[r2SCAN+rVV10] clean copper (100) surface, reaction HfCl4 → HfCl3* + Cl*, 1.01 nm² supercell: Hf-Cl distance at the transition state (a bond that the reaction breaks) = 3.28 Å, lower bound on the transition state's imaginary frequency = 63 cm-1, zero-point correction to the transition-state energy (relative to the separated reactants) = -0.01 eV
[r2SCAN+rVV10] bare Ru(0001), reaction HfCp2Cl2 → Hf(C5H5)2Cl* + Cl* (HfCp2Cl2 = dichlorobis(cyclopentadienyl)hafnium), 1.01 nm² cell (remark: other bonds change too): Hf-Cl distance at the transition state (a bond that the reaction breaks) = 2.83 Å, lower bound on the transition state's imaginary frequency = 50 cm-1
[r2SCAN+rVV10] α-cristobalite SiO2(101) with 4.9 single silanols per nm², etch step (*O)3Hf(OH) + HCl(g) → (*O)3HfCl + H2O(g) (HCl replacing OH; Hf in place of the reacting Si atom), 1.63 nm² cell (remark: the saddle covers only a later part of the step): Hf-Cl distance at the transition state (a bond that the reaction forms) = 2.38 Å, O-H distance at the transition state (a bond that the reaction forms) = 0.97 Å, Cl-H distance at the transition state (a bond that the reaction breaks) = 3.44 Å, Hf-O distance at the transition state (a bond that the reaction breaks) = 3.48 Å